DFT results

* chalcopyrite CdGeAs2 in I-42d, at 2 GPa: GW (G₀W₀@HSE06) calculated smallest direct gap 0.847 eV [experiment: CdGeAs2 (I-42d) at ambient pressure: band gap 0.53 eV (0 K)]
* LaYIrPd in F-43m, no. 216: DFT (r2SCAN) density of states within about 0.2 eV of the Fermi level 0.547 states/eV per atom, mean Fermi velocity 5.907 10⁵ m/s, Drude plasma energy (mean over directions) 5.058 eV, resistivity times mean free path, ρλ (mean over directions) 12.31 10⁻¹⁶ Ω m²